First-principles data

When gaseous TiCp(OH) (name: (cyclopentadienyl)(hydroxo)titanium) is calculated with ωB97M-V without VV10//ωB97X-D3(BJ) (remark: not checked against measurements), the mean electronic polarisability at zero frequency is 13.7 Å³. We ran ωB97M-V without VV10//ωB97X-D3(BJ) on gaseous In(CF3) (name: (trifluoromethyl)indium) (remark: not checked against measurements) and found that its mean electronic polarisability at zero frequency is 9.02 Å³. When gaseous TaF5(OH2) (name: aquapentafluorotantalum) is calculated with ωB97M-V without VV10//ωB97X-D3(BJ) (remark: not checked against measurements), the mean electronic polarisability at zero frequency is 7.20 Å³. When gaseous Se(NMe2)2 (name: bis(dimethylamido)selenium) is calculated with ωB97M-V without VV10//ωB97X-D3(BJ) (remark: not checked against measurements), the mean electronic polarisability at zero frequency is 14.5 Å³. When gaseous RuO (name: ruthenium monoxide) is calculated with ωB97M-V without VV10//ωB97X-D3(BJ) (remark: not checked against measurements), the mean electronic polarisability at zero frequency is 7.04 Å³. We ran ωB97M-V without VV10//ωB97X-D3(BJ) on gaseous CrS3 (name: chromium trisulfide) (remark: not checked against measurements; spin-contaminated) and found that its mean electronic polarisability at zero frequency is 17.0 Å³. We ran ωB97M-V without VV10//ωB97X-D3(BJ) on gaseous Si(nPr)Cl (name: chloro(propyl)silicon) (remark: not checked against measurements) and found that its mean electronic polarisability at zero frequency is 12.3 Å³. We ran ωB97M-V without VV10//ωB97X-D3(BJ) on gaseous Ti(NH2)3(NMe2) (name: triamido(dimethylamido)titanium) (remark: not checked against measurements) and found that its mean electronic polarisability at zero frequency is 15.7 Å³. We ran ωB97M-V without VV10//ωB97X-D3(BJ) on gaseous CuEt (name: ethylcopper) (remark: not checked against measurements) and found that its mean electronic polarisability at zero frequency is 8.91 Å³. When gaseous IrOCl2 (name: dichlorooxoiridium) is calculated with ωB97M-V without VV10//ωB97X-D3(BJ) (remark: not checked against measurements), the mean electronic polarisability at zero frequency is 10.4 Å³. We ran ωB97M-V without VV10//ωB97X-D3(BJ) on gaseous PbH (name: lead monohydride) (remark: not checked against measurements) and found that its mean electronic polarisability at zero frequency is 8.29 Å³. We ran ωB97M-V without VV10//ωB97X-D3(BJ) on gaseous GeH2(iBu) (name: dihydrido(isobutyl)germanium) (remark: not checked against measurements) and found that its mean electronic polarisability at zero frequency is 13.0 Å³. We ran ωB97M-V without VV10//ωB97X-D3(BJ) on gaseous HfH(NMe2)3 (name: tris(dimethylamido)hydridohafnium) (remark: not checked against measurements) and found that its mean electronic polarisability at zero frequency is 22.4 Å³. When gaseous Nb(NH2)4 (name: tetraamidoniobium) is calculated with ωB97M-V without VV10//ωB97X-D3(BJ) (remark: not checked against measurements), the mean electronic polarisability at zero frequency is 12.6 Å³. We ran ωB97M-V without VV10//ωB97X-D3(BJ) on gaseous [MgBr2]2 (name: magnesium dibromide dimer) (remark: not checked against measurements) and found that its mean electronic polarisability at zero frequency is 18.7 Å³. When gaseous SeCl(NH2) (name: amidochloroselenium) is calculated with ωB97M-V without VV10//ωB97X-D3(BJ) (remark: not checked against measurements), the mean electronic polarisability at zero frequency is 8.04 Å³. We ran ωB97M-V without VV10//ωB97X-D3(BJ) on gaseous Si(vinyl)Cl (name: chloro(vinyl)silicon) (remark: not checked against measurements) and found that its mean electronic polarisability at zero frequency is 10.7 Å³. We ran ωB97M-V without VV10//ωB97X-D3(BJ) on gaseous Si(O)H (name: hydridooxosilicon) (remark: not checked against measurements) and found that its mean electronic polarisability at zero frequency is 4.96 Å³. We ran ωB97M-V without VV10//ωB97X-D3(BJ) on gaseous Hf(NMe2)(OMe) (name: (dimethylamido)(methoxo)hafnium) (remark: not checked against measurements) and found that its mean electronic polarisability at zero frequency is 19.4 Å³. We ran ωB97M-V without VV10//ωB97X-D3(BJ) on gaseous B(SiCl3)Cl2 (name: dichloro(trichlorosilyl)borane) (remark: not checked against measurements) and found that its mean electronic polarisability at zero frequency is 15.8 Å³. We ran ωB97M-V without VV10//ωB97X-D3(BJ) on gaseous Al(nPr)Cl2 (name: dichloro(propyl)aluminium) (remark: not checked against measurements) and found that its mean electronic polarisability at zero frequency is 13.2 Å³. When gaseous WO2(OH)2 (name: dihydroxodioxotungsten) is calculated with ωB97M-V without VV10//ωB97X-D3(BJ) (remark: not checked against measurements), the mean electronic polarisability at zero frequency is 7.66 Å³. We ran ωB97M-V without VV10//ωB97X-D3(BJ) on gaseous InHMe2 (name: hydridodimethylindium) (remark: not checked against measurements) and found that its mean electronic polarisability at zero frequency is 9.74 Å³. We ran ωB97M-V without VV10//ωB97X-D3(BJ) on gaseous Mo(NMe2)3 (name: tris(dimethylamido)molybdenum) (remark: not checked against measurements) and found that its mean electronic polarisability at zero frequency is 23.4 Å³.